Computed values

According to PET-OMat-S (machine-learned potential), Cd4ZnGaN2 (space group P-6m2) (on the lattice of Co4ZnGaN2) has an elastic constant C11 of 454.9 GPa, an elastic constant C12 of 611.1 GPa, an elastic constant C13 of 605.2 GPa, an elastic constant C33 of 746.3 GPa and an elastic constant C44 of 187.8 GPa.
At the PET-MAD-S 1.6 (machine-learned potential) level, Pb4HgS5 (space group R-3m) shows an elastic constant C11 of 6.45 GPa, an elastic constant C12 of 125.7 GPa, an elastic constant C13 of 46.74 GPa, an elastic constant C33 of 83.50 GPa and an elastic constant C44 of -76.90 GPa.
According to MACE-MPA-0 (machine-learned potential), the Ni-Ag-In compound Ni5Ag3In4 (space group P3m1) has an elastic constant C11 of 172.3 GPa, an elastic constant C12 of 97.02 GPa, an elastic constant C13 of 70.79 GPa, an elastic constant C33 of 142.7 GPa and an elastic constant C44 of 17.74 GPa.
According to PET-MAD-S 1.6 (machine-learned potential), the Pd-Sn compound Pd3Sn (space group Fm-3m) (on the lattice of Li3Sn) has an elastic constant C11 of 77.13 GPa, an elastic constant C12 of 101.6 GPa and an elastic constant C44 of 40.13 GPa.